Ga$_4$P$_2$AsSb (P$\bar{4}$2m)
functional: LDA (VWN)
remark: doubtful: the gap is so narrow that the bands may be crossed or inverted
calculated band-gap energy: 0.14 eV

Ga$_3$Al$_4$PAs$_6$ (Cm), +2% biaxial strain in the (100) plane, other dimensions held
functional: HSE06@PBE
calculated band-gap energy: 1.50 eV

LiPdGa$_2$ intermetallic (Fm$\bar{3}$m)
functional: WC
calculated band-gap energy: 0.00 eV

Cu2InAlO4 (Imm2), -3% biaxial strain in the (100) plane, other dimensions held
functional: GGA-PBEsol
calculated band-gap energy: 1.40 eV